First-principles data

When the (102) surface of BaZnAsF in P4/nmm is calculated with r2SCAN (remark: on (102), next to As and Zn), the activation barrier Ea for H₂(ads) dissociation calculated with the r2SCAN functional is 1.04 eV, the r2SCAN H₂(g) dissociative chemisorption barrier is 0.948 eV, the final-state energy for H₂ dissociation onto adjacent sites (r2SCAN) is 0.69 eV and the ETS for H₂ dissociation in r2SCAN is 0.95 eV. We ran r2SCAN on the (001) surface of Fe₇Ga in #139 (remark: on the Fe side of (001), next to Fe) and found that its activation barrier Ea for H₂(ads) dissociation calculated with the r2SCAN functional is 0.20 eV, its r2SCAN H₂(g) dissociative chemisorption barrier is 0.12 eV, its final-state energy for H₂ dissociation onto adjacent sites (r2SCAN) is -0.53 eV and its ETS for H₂ dissociation in r2SCAN is 0.12 eV. When the (11-3) surface of orthorhombic LuNiO₃ is calculated with r2SCAN (remark: on (11−3), next to Lu and O), the activation barrier Ea for H₂(ads) dissociation calculated with the r2SCAN functional is 0.27 eV, the r2SCAN H₂(g) dissociative chemisorption barrier is 0.076 eV and the ETS for H₂ dissociation in r2SCAN is 0.08 eV. We ran r2SCAN on the (102) surface of CuGaS₄Zn₂ in #121 (remark: on (102), next to Ga and S) and found that its activation barrier Ea for H₂(ads) dissociation calculated with the r2SCAN functional is 0.74 eV, its r2SCAN H₂(g) dissociative chemisorption barrier is 0.674 eV, its final-state energy for H₂ dissociation onto adjacent sites (r2SCAN) is -0.16 eV and its ETS for H₂ dissociation in r2SCAN is 0.67 eV. When the (110) surface of BaV3O6 in Immm is calculated with r2SCAN (remark: on (110), next to Ba, O and V), the activation barrier Ea for H₂(ads) dissociation calculated with the r2SCAN functional is 0.77 eV, the r2SCAN H₂(g) dissociative chemisorption barrier is 0.683 eV and the ETS for H₂ dissociation in r2SCAN is 0.68 eV. We ran r2SCAN on the (10-14) surface of La₂PS in #166 (remark: on (10−14), next to La and P) and found that its activation barrier Ea for H₂(ads) dissociation calculated with the r2SCAN functional is 1.29 eV, its r2SCAN H₂(g) dissociative chemisorption barrier is 1.166 eV and its ETS for H₂ dissociation in r2SCAN is 1.17 eV. We ran r2SCAN on the (11-20) surface of ZnInAsSe in R3m (remark: on (11−20), next to As and In) and found that its activation barrier Ea for H₂(ads) dissociation calculated with the r2SCAN functional is 1.00 eV, its r2SCAN H₂(g) dissociative chemisorption barrier is 0.948 eV, its final-state energy for H₂ dissociation onto adjacent sites (r2SCAN) is 0.02 eV and its ETS for H₂ dissociation in r2SCAN is 0.95 eV. When the (001) surface of La₉O₅Sb₅ in #85 is calculated with r2SCAN (remark: on (001), next to La), the activation barrier Ea for H₂(ads) dissociation calculated with the r2SCAN functional is 0.67 eV, the r2SCAN H₂(g) dissociative chemisorption barrier is 0.589 eV, the final-state energy for H₂ dissociation onto adjacent sites (r2SCAN) is -0.51 eV and the ETS for H₂ dissociation in r2SCAN is 0.59 eV. When the (001) surface of AcNbO₄ in #88 is calculated with r2SCAN (remark: on (001), next to Ac, Nb and O), the activation barrier Ea for H₂(ads) dissociation calculated with the r2SCAN functional is 1.09 eV, the r2SCAN H₂(g) dissociative chemisorption barrier is 0.988 eV, the final-state energy for H₂ dissociation onto adjacent sites (r2SCAN) is 0.61 eV and the ETS for H₂ dissociation in r2SCAN is 0.99 eV. When the (010) surface of CdMg₂Te₃ in #9 is calculated with r2SCAN (remark: on (010), next to Cd and Te), the activation barrier Ea for H₂(ads) dissociation calculated with the r2SCAN functional is 1.49 eV, the r2SCAN H₂(g) dissociative chemisorption barrier is 1.399 eV, the final-state energy for H₂ dissociation onto adjacent sites (r2SCAN) is 1.29 eV and the ETS for H₂ dissociation in r2SCAN is 1.40 eV. When the (01-12) surface of CaO₃Ti in #148 is calculated with r2SCAN (remark: on (01−12), next to O and Ti), the activation barrier Ea for H₂(ads) dissociation calculated with the r2SCAN functional is 0.76 eV, the r2SCAN H₂(g) dissociative chemisorption barrier is 0.629 eV, the final-state energy for H₂ dissociation onto adjacent sites (r2SCAN) is 0.14 eV and the ETS for H₂ dissociation in r2SCAN is 0.63 eV. When the (0001) surface of D88 Si₃Zr₅ is calculated with r2SCAN (remark: on the ZrSi side of (0001), next to Zr), the activation barrier Ea for H₂(ads) dissociation calculated with the r2SCAN functional is 0.06 eV and the ETS for H₂ dissociation in r2SCAN is -0.25 eV. When the (100) surface of ordered Hf₂.₅Zr₂.₅Ga₃ in #38 is calculated with r2SCAN (remark: on the ZrGa side of (100), next to Zr), the activation barrier Ea for H₂(ads) dissociation calculated with the r2SCAN functional is 0.09 eV and the ETS for H₂ dissociation in r2SCAN is -0.25 eV. We ran r2SCAN on the (100) surface of CdLi₂Se₄Sn in #33 (remark: on (100), next to Cd and Se) and found that its activation barrier Ea for H₂(ads) dissociation calculated with the r2SCAN functional is 1.34 eV, its r2SCAN H₂(g) dissociative chemisorption barrier is 1.239 eV, its final-state energy for H₂ dissociation onto adjacent sites (r2SCAN) is 0.95 eV and its ETS for H₂ dissociation in r2SCAN is 1.24 eV. We ran r2SCAN on the (210) surface of GeZr in #62 (remark: on (210), next to Zr) and found that its activation barrier Ea for H₂(ads) dissociation calculated with the r2SCAN functional is 0.67 eV, its r2SCAN H₂(g) dissociative chemisorption barrier is 0.333 eV, its final-state energy for H₂ dissociation onto adjacent sites (r2SCAN) is 0.20 eV and its ETS for H₂ dissociation in r2SCAN is 0.33 eV. When the (130) surface of BN₂Ti₄ in #63 is calculated with r2SCAN (remark: on (130), next to Ti), the activation barrier Ea for H₂(ads) dissociation calculated with the r2SCAN functional is 0.02 eV and the ETS for H₂ dissociation in r2SCAN is -0.29 eV. We ran r2SCAN on the (001) surface of alpha-O₄Sr₂V (remark: on (001), next to O and Sr) and found that its activation barrier Ea for H₂(ads) dissociation calculated with the r2SCAN functional is 0.27 eV, its r2SCAN H₂(g) dissociative chemisorption barrier is 0.184 eV, its final-state energy for H₂ dissociation onto adjacent sites (r2SCAN) is 0.15 eV and its ETS for H₂ dissociation in r2SCAN is 0.18 eV. We ran r2SCAN on the (111) surface of Ge₂Sc in #63 (remark: on (111), next to Ge and Sc) and found that its activation barrier Ea for H₂(ads) dissociation calculated with the r2SCAN functional is 0.89 eV, its r2SCAN H₂(g) dissociative chemisorption barrier is 0.696 eV, its final-state energy for H₂ dissociation onto adjacent sites (r2SCAN) is 0.19 eV and its ETS for H₂ dissociation in r2SCAN is 0.70 eV. We ran r2SCAN on the (010) surface of Ag2CdGeTe3Se in Cm (remark: on (010), next to Ag, Cd and Te) and found that its activation barrier Ea for H₂(ads) dissociation calculated with the r2SCAN functional is 1.04 eV, its r2SCAN H₂(g) dissociative chemisorption barrier is 0.965 eV, its final-state energy for H₂ dissociation onto adjacent sites (r2SCAN) is 0.37 eV and its ETS for H₂ dissociation in r2SCAN is 0.97 eV.